Calculated properties

## CF<sub>3</sub>C(O)CC(CF<sub>3</sub>)O(ads) → CF<sub>2</sub>C(O)CC(CF<sub>3</sub>)O(ads) + F(ads) on Al/Cu-terminated η2-CuAl(001) in the b < c < a axis setting
r²SCAN+rVV10//rev-vdW-DF2 results
remark: not checked against measurements
Δ<sub>r</sub>E for separately adsorbed species: -1.93 eV

## bare Ni(111) surface, reaction SiH2Cl2 → SiH2Cl* + Cl* (dissociative adsorption), 0.83 nm² supercell
rev-vdW-DF2//r²SCAN+rVV10 results
remark: not checked against measurements
reaction energy from separated reactants to product: -2.06 eV

## the reaction CHCHC* → CHC* + CH* on Al-terminated D023-ZrAl3(110)
rev-vdW-DF2 results
remark: not checked against measurements
Δ<sub>r</sub>E for separately adsorbed species: 0.54 eV

## bond-breaking step HCOOH* → CHOH* + oxygen adatom on molybdenum (110) with a preadsorbed N(CH<sub>3</sub>)<sub>2</sub> density of 4.5 nm⁻², supercell area of 1.12 nm²
optB88-vdW//rev-vdW-DF2 results
remark: not checked against measurements; the layer rearranges into a higher form than its reference, and a lower one may exist
Δ<sub>r</sub>E for separately adsorbed species: -1.40 eV

## loss of one O atom from adsorbed CH<sub>3</sub>C(N)NCH<sub>2</sub>O to the Cu(111) surface, leaving CH<sub>3</sub>C(N)NCH<sub>2</sub>* and O*
r²SCAN+rVV10//rev-vdW-DF2 results
remark: not checked against measurements
Δ<sub>r</sub>E for separately adsorbed species: 0.56 eV

## clean GaP(110), etch step (*Cl)2(*PH)GaCl → the surface without it + GaCl3(g) (GaCl3 leaving; once the site has reacted with 3 HCl), 1.25 nm² supercell
rev-vdW-DF2//r²SCAN+rVV10 results
remark: not checked against measurements
net reaction energy after product desorption: 1.60 eV

## HCOOH* → HCO* + OH* on CH<sub>2</sub>CHCH<sub>2</sub>/Rh(111) (CH<sub>2</sub>CHCH<sub>2</sub> precoverage = 3.0 nm⁻²), supercell area of 1.01 nm²
rev-vdW-DF2 results
remark: not checked against measurements
Δ<sub>r</sub>E for separately adsorbed species: -0.16 eV

## amorphous SiOₓ with x = 1.75 (modelled as Si40O70), reaction Si-Si + HCl → Si-Cl + H-Si of one molecule with one Si-Si bond, lowest found in a search over such bonds
rev-vdW-DF2 on r²SCAN+rVV10 geometries results
remark: the same calculation in r2SCAN+rVV10 missed its lab check on reaction energies; the glass is a bond-switching model
ΔE<sub>rxn</sub> (vs. free molecule + empty glass, negative = favourable): -0.72 eV

## bare Ta(110) surface, reaction SiH2Cl2 → SiH2Cl* + Cl* (dissociative adsorption), 1.23 nm² supercell
rev-vdW-DF2//r²SCAN+rVV10 results
remark: not checked against measurements; other bonds change too
reaction energy from separated reactants to product: -5.63 eV

## Al(C<sub>2</sub>H<sub>5</sub>)<sub>2</sub>* dissociation into Al(C<sub>2</sub>H<sub>5</sub>)* and C<sub>2</sub>H<sub>5</sub>* on the Al/Ru-terminated RuAl(110) surface
optB88-vdW//rev-vdW-DF2 results
remark: this method puts whole depositions too far uphill
Δ<sub>r</sub>E for separately adsorbed species: -0.21 eV

## hydroxylated monoclinic HfO<sub>2</sub>(-111) surface bearing 2.3 terminal OH and 2.3 bridging OH per nm², reaction O-H* + O-SiH(NMe2)2* → (O)2SiH(NMe2)* + HNMe2 (later ligand exchange; following O-H* + SiH(NMe2)3 → O-SiH(NMe2)2* + HNMe2; the grafted Si is bonded to one O of the surface), cell area 1.31 nm²
RPBE//r²SCAN+rVV10 results
remark: not checked against measurements; other bonds change too; the by-product is still bonded
E<sub>adsorbed</sub> products − E<sub>reactants</sub>, before desorption: 0.92 eV

## otherwise bare β2(2×4)-reconstructed InAs(001) surface, reaction Cl* + H* → HCl(g) (recombinative desorption) at a threefold atom at the trench's edge and the dimer atom that it bears (In-Cl and As-H), 2.96 nm² supercell
RPBE//r²SCAN+rVV10 results
remark: not checked against measurements
energy of reaction to the separated products: 0.76 eV
energy change of reaction up to the adsorbed products: 0.77 eV
energy cost of desorbing the gaseous product from the surface: -0.01 eV

## reaction Al(N(CH3)2)(dmap)* → Al(dmap)* + N(CH3)2* on Al-terminated NiAl(100), dmap: 1-dimethylamino-2-propoxide
rev-vdW-DF2 results
remark: this method puts whole depositions too far uphill
Δ<sub>r</sub>E for separately adsorbed species: -0.09 eV

## Ru(10-10) + 9.8 O nm⁻² (terrace), etch step *RuO + *O → RuO2(g) (the Ru is an adatom, and takes O from the terrace), 0.92 nm² supercell
RPBE//r²SCAN+rVV10 results
remark: not checked against measurements; another form of the site takes a further ligand with no barrier; its electronic state is in doubt; r2SCAN+rVV10's magnetism here may be an artefact
ΔE to the adsorbed final state, prior to desorption: -0.21 eV
reaction energy to the adsorbed product in its most stable configuration found: -1.61 eV

## the reaction cyclo[CH2CHCHCHCHCH]* → C6H6* + H* on Pt(111)
rev-vdW-DF2 results
remark: not checked against measurements
Δ<sub>r</sub>E for separately adsorbed species: -0.38 eV

## CaMgSi<sub>2</sub>O<sub>6</sub> (amorphous), reaction Ca-O + H2 → Ca-H + H-O of one molecule with one Ca-O bond, at one 2.24 Å bond picked for a low transition state, with the attacked Ca bonded to 5 O, and the leaving O to 1 Si, 1 Mg and 1 Ca at angles of 99° and 107° to the bond
r²SCAN on r²SCAN+rVV10 geometries results
remark: the same calculation in r2SCAN+rVV10 missed its lab check on reaction energies; a learned potential made the glass; other bonds change too; the search is unsure in glasses with a metal; the attacked bond doesn't fully break
ΔE<sub>rxn</sub> (vs. free molecule + empty glass, negative = favourable): 0.89 eV

## *Hf(NH<sub>3</sub>)I<sub>2</sub> → *Hf(NH<sub>3</sub>)I + *I on the Hf/N-terminated HfN(100) facet
rev-vdW-DF2 results
remark: this method puts whole depositions too far uphill
Δ<sub>r</sub>E for separately adsorbed species: 0.50 eV

## reaction Zr(CH3)2(Cp)* → Zr(CH3)(Cp)* + CH3* on Si-terminated ZrSi2(021) (axes c < a < b)
rev-vdW-DF2 results
remark: this method puts whole depositions too far uphill
Δ<sub>r</sub>E for separately adsorbed species: -1.17 eV

## HCOOH* to HCO* + OH* conversion on an acac-precovered Ir(211) surface (1.6 acac per nm²), 1.82 nm² cell, acac: acetylacetonate
rev-vdW-DF2 results
remark: not checked against measurements; the layer rearranges into a lower form than its reference; the layer has a lower arrangement that the search missed; the search may have missed a lower arrangement of the layer
Δ<sub>r</sub>E for separately adsorbed species: -0.88 eV

## Ge(110) with a full layer of H, one on each top Ge atom, etch step (*Ge)(*GeH)2GeBr + Br2(g) → (*Ge)(*GeH)GeBr2 + *GeHBr (Br2 breaking the Ge-Ge chain bond), 1.36 nm² supercell
r²SCAN+rVV10 results
remark: not checked against measurements; a ligand bridges two atoms, which the equation doesn't show; other bonds change too
reaction energy relative to the separated reactants: 0.03 eV

## clean AlN(10-10) surface, etch step *NH2 + *NH → *N + NH3(g) (NH3 forming from NH2 and a neighbouring NH; once the site has reacted with 3 HBr), cell area 0.93 nm²
r²SCAN+rVV10 results
remark: not checked against measurements; the initial surface may have a lower form
ΔE<sub>r</sub> (final state: separated products): 4.42 eV
reaction energy, products adsorbed (before desorption): 2.83 eV

## SiICH3(ads) → SiCH3(ads) + I(ads) on Ti5Si3(0001) with mixed Si/Ti termination
rev-vdW-DF2 results
remark: not checked against measurements; the program warned about an electronic state
Δ<sub>r</sub>E for separately adsorbed species: -1.13 eV

## the reaction CH3C(CH2)(CH3)N* → CH3C(CH2)CH3* + N* on Si-terminated Mo3Si(110) precovered with 14.8 Si per nm², 1.35 nm² cell
rev-vdW-DF2 results
remark: not checked against measurements; the surface itself rearranges; an adsorbed state may be short-lived; the layer rearranges into a higher form than its reference, and a lower one may exist; the layer rearranges into a lower form than its reference; the layer has a lower arrangement that the search missed
Δ<sub>r</sub>E for separately adsorbed species: -0.37 eV

## Nb(110) + 0.8 F nm⁻² (terrace), etch step *NbF4 + *F → NbF5(g) (the Nb is an adatom, and takes F from the terrace), 1.23 nm² supercell
r²SCAN+rVV10 results
remark: not checked against measurements; the product is barely a minimum
ΔE to the adsorbed final state, prior to desorption: 0.71 eV
desorption energy of the gaseous reaction product: 3.40 eV